{"compound": "BaCr2AsO10", "space_group": "P-1, no. 2", "method": "r²SCAN", "second-order elastic constant C24 [GPa]": 1.7, "second-order elastic constant C25 [GPa]": 1.8, "second-order elastic constant C26 [GPa]": 4.8, "second-order elastic constant C34 [GPa]": 8.2, "second-order elastic constant C35 [GPa]": 6.3, "second-order elastic constant C36 [GPa]": -0.8}
{"compound": "beta-ZrI2", "method": "r2SCAN+rVV10", "second-order elastic constant C11 [GPa]": 93.1, "second-order elastic constant C12 [GPa]": 14.0, "second-order elastic constant C13 [GPa]": 9.5, "second-order elastic constant C22 [GPa]": 88.2, "second-order elastic constant C23 [GPa]": 8.2, "second-order elastic constant C33 [GPa]": 30.4}
{"compound": "NbPS", "space_group": "Immm", "method": "r²SCAN", "second-order elastic constant C44 [GPa]": 69.3, "second-order elastic constant C55 [GPa]": 108, "second-order elastic constant C66 [GPa]": 83.9}
{"compound": "YInSe3", "space_group": "R3m, no. 160", "method": "r2SCAN+rVV10", "second-order elastic constant C11 [GPa]": 81.3, "second-order elastic constant C12 [GPa]": 28.1, "second-order elastic constant C13 [GPa]": 17.6, "second-order elastic constant C33 [GPa]": 47.7, "second-order elastic constant C44 [GPa]": 13.1, "second-order elastic constant C14 [GPa]": 5.5}
{"compound": "BaNiN3", "space_group": "C2/m", "method": "r²SCAN", "second-order elastic constant C11 [GPa]": 83.7, "second-order elastic constant C12 [GPa]": 26.8, "second-order elastic constant C13 [GPa]": 16.0, "second-order elastic constant C22 [GPa]": 43.6, "second-order elastic constant C23 [GPa]": 25.4, "second-order elastic constant C33 [GPa]": 75.4}
{"compound": "MnNi4Zn3", "space_group": "R-3m", "method": "r²SCAN", "second-order elastic constant C11 [GPa]": 297, "second-order elastic constant C12 [GPa]": 114, "second-order elastic constant C13 [GPa]": 82.2, "second-order elastic constant C33 [GPa]": 328, "second-order elastic constant C44 [GPa]": 58.3, "second-order elastic constant C14 [GPa]": -45.1}
{"compound": "Rb3Cd2Cl7", "space_group": "I4/mmm", "method": "r2SCAN+rVV10", "second-order elastic constant C11 [GPa]": 56.4, "second-order elastic constant C12 [GPa]": 13.6, "second-order elastic constant C13 [GPa]": 16.8, "second-order elastic constant C33 [GPa]": 50.6, "second-order elastic constant C44 [GPa]": 6.6, "second-order elastic constant C66 [GPa]": 10.3}
{"compound": "Sc2Mg2Pd3", "space_group": "R-3m, no. 166", "method": "r²SCAN", "second-order elastic constant C11 [GPa]": 142, "second-order elastic constant C12 [GPa]": 74.5, "second-order elastic constant C13 [GPa]": 58.2, "second-order elastic constant C33 [GPa]": 125, "second-order elastic constant C44 [GPa]": 34.3, "second-order elastic constant C14 [GPa]": 12.1}
{"compound": "YAu3Si2", "space_group": "C2/m, no. 12", "method": "r²SCAN", "remark": "elastically unstable", "second-order elastic constant C44 [GPa]": 8.4, "second-order elastic constant C55 [GPa]": 45.7, "second-order elastic constant C66 [GPa]": 0.8, "second-order elastic constant C15 [GPa]": -15.9, "second-order elastic constant C25 [GPa]": -10.7, "second-order elastic constant C35 [GPa]": 3.8}
{"compound": "Ba2Lu2O5", "space_group": "Ima2, no. 46", "method": "r²SCAN", "second-order elastic constant C44 [GPa]": 51.4, "second-order elastic constant C55 [GPa]": 47.0, "second-order elastic constant C66 [GPa]": 49.2}
{"compound": "SrHf15O31", "space_group": "P1", "method": "r²SCAN", "second-order elastic constant C24 [GPa]": 14.6, "second-order elastic constant C25 [GPa]": 4.7, "second-order elastic constant C26 [GPa]": -1.3, "second-order elastic constant C34 [GPa]": 6.7, "second-order elastic constant C35 [GPa]": 8.8, "second-order elastic constant C36 [GPa]": -0.4}
{"compound": "Li11Nb12O36", "space_group": "P1, no. 1", "method": "r²SCAN", "second-order elastic constant C45 [GPa]": -3.1, "second-order elastic constant C46 [GPa]": -2.8, "second-order elastic constant C56 [GPa]": -8.2}
{"compound": "Sr2InS4", "space_group": "P-1, no. 2", "method": "r2SCAN+rVV10", "second-order elastic constant C11 [GPa]": 78.1, "second-order elastic constant C12 [GPa]": 22.7, "second-order elastic constant C13 [GPa]": 24.3, "second-order elastic constant C22 [GPa]": 60.2, "second-order elastic constant C23 [GPa]": 38.3, "second-order elastic constant C33 [GPa]": 66.1}
{"compound": "LaV3O9", "space_group": "P21/m, no. 11", "method": "r²SCAN", "second-order elastic constant C44 [GPa]": 39.8, "second-order elastic constant C55 [GPa]": 38.4, "second-order elastic constant C66 [GPa]": 9.5, "second-order elastic constant C15 [GPa]": -24.3, "second-order elastic constant C25 [GPa]": -28.4, "second-order elastic constant C35 [GPa]": -23.8}
{"compound": "CaRuCu", "space_group": "Imma, no. 74", "method": "r²SCAN", "second-order elastic constant C44 [GPa]": 62.7, "second-order elastic constant C55 [GPa]": 49.9, "second-order elastic constant C66 [GPa]": 39.9}
{"compound": "C18H48GeSi4", "space_group": "R3", "method": "r2SCAN+rVV10", "second-order elastic constant C11 [GPa]": 17.3, "second-order elastic constant C12 [GPa]": 6.9, "second-order elastic constant C13 [GPa]": 5.2, "second-order elastic constant C33 [GPa]": 23.8, "second-order elastic constant C44 [GPa]": 5.3, "second-order elastic constant C14 [GPa]": 1.8}
{"compound": "CaLaCrWO6", "space_group": "Pc, no. 7", "method": "r2SCAN+U", "second-order elastic constant C46 [GPa]": 1.2}
{"compound": "Ti5Al2C3 MAX phase", "method": "r²SCAN", "second-order elastic constant C11 [GPa]": 356, "second-order elastic constant C12 [GPa]": 73.2, "second-order elastic constant C13 [GPa]": 67.0, "second-order elastic constant C33 [GPa]": 307, "second-order elastic constant C44 [GPa]": 124, "second-order elastic constant C14 [GPa]": 0.1}
{"compound": "Sc2Cu", "space_group": "Pnma, no. 62", "method": "r²SCAN", "second-order elastic constant C11 [GPa]": 104, "second-order elastic constant C12 [GPa]": 51.3, "second-order elastic constant C13 [GPa]": 63.1, "second-order elastic constant C22 [GPa]": 131, "second-order elastic constant C23 [GPa]": 56.6, "second-order elastic constant C33 [GPa]": 126}
{"compound": "CaZnF4", "space_group": "I41/a", "method": "r²SCAN", "second-order elastic constant C16 [GPa]": 14.6}
{"compound": "PtGaCrO6", "space_group": "P42nm, no. 102", "method": "r²SCAN", "second-order elastic constant C11 [GPa]": 293, "second-order elastic constant C12 [GPa]": 228, "second-order elastic constant C13 [GPa]": 167, "second-order elastic constant C33 [GPa]": 490, "second-order elastic constant C44 [GPa]": 118, "second-order elastic constant C66 [GPa]": 213}
{"compound": "Zr6RhPt", "space_group": "I4/mmm", "method": "r²SCAN", "second-order elastic constant C11 [GPa]": 189, "second-order elastic constant C12 [GPa]": 110, "second-order elastic constant C13 [GPa]": 92.5, "second-order elastic constant C33 [GPa]": 150, "second-order elastic constant C44 [GPa]": 65.5, "second-order elastic constant C66 [GPa]": 57.7}
{"compound": "MnV2Se4S2", "space_group": "R3m", "method": "r2SCAN+rVV10", "second-order elastic constant C11 [GPa]": 130, "second-order elastic constant C12 [GPa]": 33.8, "second-order elastic constant C13 [GPa]": 14.6, "second-order elastic constant C33 [GPa]": 41.9, "second-order elastic constant C44 [GPa]": 9.5, "second-order elastic constant C14 [GPa]": 0.8}
{"compound": "TeO2", "space_group": "P-1, no. 2", "method": "r²SCAN", "second-order elastic constant C45 [GPa]": 1.1, "second-order elastic constant C46 [GPa]": 13.5, "second-order elastic constant C56 [GPa]": -0.8}